First-principles data

| compound | case | method | remark | result |
|---|---|---|---|---|
| polar orthorhombic HfO2 with Ti substituting for 12.5% of the cations | ε_biax = +2%, (111) film, one Hf28Ti4O64 SQS, monodomain, axes: 1 long, 3 along P (P = 0 in fluorite) | PBEsol | not checked against measurements | stiffness matrix element C11 110 GPa; stiffness matrix element C22 317 GPa; stiffness matrix element C33 327 GPa; stiffness matrix element C23 72 GPa; stiffness matrix element C13 -9 GPa; stiffness matrix element C12 12 GPa |
| Zn/Zr co-substituted wurtzite Al0.75Sc0.25N with cation-site fractions of 8.33% Zn and 8.33% Zr | cell and ions relaxed to zero stress, one Al28Sc12Zr4Zn4N48 SQS cell, single ferroelectric domain | LDA | not checked against measurements | stiffness matrix element C11 295 GPa; stiffness matrix element C12 156 GPa; stiffness matrix element C13 140 GPa; stiffness matrix element C33 184 GPa; stiffness matrix element C44 92 GPa |
| wurtzite AlN with Mg on 12.5% of the cation sites and Zr on 12.5% of the cation sites, with the dopants filling whole columns along c | stress-free, Al36Mg6Zr6N48 cell, single domain | r2SCAN+rVV10 | not checked against measurements | stiffness matrix element C11 334 GPa; stiffness matrix element C12 145 GPa; stiffness matrix element C13 115 GPa; stiffness matrix element C33 291 GPa; stiffness matrix element C44 107 GPa |
| wurtzite ZnO with Ga on 8.33% of the cation sites and compensating vacancies on 4.17% of the cation sites | stress-free, one quasi-random Zn42Ga4O48 cell, single domain | r²SCAN | not checked against measurements | stiffness matrix element C11 191 GPa; stiffness matrix element C12 113 GPa; stiffness matrix element C13 98 GPa; stiffness matrix element C33 196 GPa; stiffness matrix element C44 37 GPa |
| wurtzite AlN with Sc on 16.7% of the cation sites, with the dopants filling whole columns along c | stress-free, Al40Sc8N48 cell, single domain | HSE06 | - | stiffness matrix element C11 355 GPa; stiffness matrix element C12 150 GPa; stiffness matrix element C13 123 GPa; stiffness matrix element C33 296 GPa; stiffness matrix element C44 113 GPa |
| Zn/Zr co-substituted wurtzite AlN with cation-site fractions of 4.17% Zn and 4.17% Zr | cell and ions relaxed to zero stress, one Al44Zn2Zr2N48 SQS cell, single ferroelectric domain | PBEsol | not checked against measurements | stiffness matrix element C11 355 GPa; stiffness matrix element C12 138 GPa; stiffness matrix element C13 113 GPa; stiffness matrix element C33 323 GPa; stiffness matrix element C44 103 GPa |
| polar orthorhombic ZrO2 (space group Pca2_1) with 12.5% of the cations replaced by In and 12.5% by Nb | stress-free, one Zr24In4Nb4O64 SQS, monodomain, 1 = long axis, 3 = polarization direction with fluorite as the nonpolar reference | r²SCAN | not checked against measurements | stiffness matrix element C11 260 GPa; stiffness matrix element C22 357 GPa; stiffness matrix element C33 354 GPa; stiffness matrix element C23 116 GPa; stiffness matrix element C13 67 GPa; stiffness matrix element C12 97 GPa |
| polar o-Hf0.5Zr0.5O2 with 6.25% of the cations replaced by Gd and 1.56% of the O sites left vacant as compensation | ε_biax = +2%, (001) film, one Hf15Zr15Gd2O63 SQS, monodomain, axes: 1 long, 3 along P (P = 0 in fluorite) | r²SCAN | not checked against measurements | stiffness matrix element C11 204 GPa; stiffness matrix element C22 347 GPa; stiffness matrix element C33 341 GPa; stiffness matrix element C23 104 GPa; stiffness matrix element C13 59 GPa; stiffness matrix element C12 59 GPa |
| wurtzite GaN with Lu on 8.33% of the cation sites | (0001) film at -1% biaxial strain, one quasi-random Ga44Lu4N48 cell, single domain | PBEsol | not checked against measurements | stiffness matrix element C11 325 GPa; stiffness matrix element C12 141 GPa; stiffness matrix element C13 108 GPa; stiffness matrix element C33 344 GPa; stiffness matrix element C44 80 GPa |
| Sc-doped wurtzite GaN with Sc on 50% of cation sites | (0001) film, equibiaxial strain +2%, one SQS realization (Ga24Sc24N48), single polarization domain | LDA | not checked against measurements | stiffness matrix element C11 264 GPa; stiffness matrix element C12 159 GPa; stiffness matrix element C13 131 GPa; stiffness matrix element C33 125 GPa; stiffness matrix element C44 98 GPa |
| wurtzite AlN with B on 4.17% of the cation sites | (0001) film at +2% biaxial strain, one quasi-random Al46B2N48 cell, single domain | r2SCAN+rVV10 | not checked against measurements | stiffness matrix element C11 375 GPa; stiffness matrix element C12 113 GPa; stiffness matrix element C13 108 GPa; stiffness matrix element C33 333 GPa; stiffness matrix element C44 131 GPa |
| Lu-doped wurtzite GaN with Lu on 50% of cation sites | cell and ions relaxed to zero stress, one Ga24Lu24N48 SQS cell, single ferroelectric domain | HSE06 | not checked against measurements | stiffness matrix element C11 225 GPa; stiffness matrix element C12 127 GPa; stiffness matrix element C13 119 GPa; stiffness matrix element C33 165 GPa; stiffness matrix element C44 74 GPa |
| La-doped wurtzite Al0.67Sc0.33N with La on 2.08% of cation sites | cell and ions relaxed to zero stress, one Al31Sc16LaN48 SQS cell, single ferroelectric domain | r²SCAN | not checked against measurements | stiffness matrix element C11 297 GPa; stiffness matrix element C12 143 GPa; stiffness matrix element C13 129 GPa; stiffness matrix element C33 212 GPa; stiffness matrix element C44 97 GPa |
| Gd-doped wurtzite Al0.67Sc0.33N with Gd on 4.17% of cation sites | cell and ions relaxed to zero stress, one Al30Sc16Gd2N48 SQS cell, single ferroelectric domain | PBEsol | not checked against measurements | stiffness matrix element C11 281 GPa; stiffness matrix element C12 148 GPa; stiffness matrix element C13 130 GPa; stiffness matrix element C33 175 GPa; stiffness matrix element C44 94 GPa |
| polar o-HfO2 with 3.12% of the cations replaced by Ca and 1.56% of the O sites left vacant as compensation | stress-free, one Hf31CaO63 SQS, monodomain, 1 = long axis, 3 = polarization direction with fluorite as the nonpolar reference | r²SCAN | not checked against measurements | stiffness matrix element C11 373 GPa; stiffness matrix element C22 399 GPa; stiffness matrix element C33 398 GPa; stiffness matrix element C23 130 GPa; stiffness matrix element C13 111 GPa; stiffness matrix element C12 144 GPa |
| Mg/Ti co-substituted wurtzite GaN with cation-site fractions of 25% Mg and 25% Ti | cell and ions relaxed to zero stress, one Ga24Mg12Ti12N48 SQS cell, single ferroelectric domain | r2SCAN+rVV10 | not checked against measurements | stiffness matrix element C11 282 GPa; stiffness matrix element C12 131 GPa; stiffness matrix element C13 115 GPa; stiffness matrix element C33 247 GPa; stiffness matrix element C44 78 GPa |